Simulation summary

Within PBEsol+D3, Ag3ICl2Br6 [C2/m] (remark: doubtful: it includes the strain energy of another functional's geometry) is found to have a formation energy referenced to the C2/m phases of AgIBr2 and AgClBr2 of 6.716 meV atom⁻¹.